First-principles data

a Ge vacancy near the interface of SiO2 on relaxed Si0.25Ge0.75(001), 6.1 Å into the Si0.25Ge0.75 from interface 2, at a site bonded to 3 Ge + 1 Si / HISS (remark: one site in one model; a nearby site is lower; a lower state of another sort isn't counted; the same calculation in HSE06 missed its lab check) / (-1/-2) charge transition level above the VBM of Si0.25Ge0.75 0.82 eV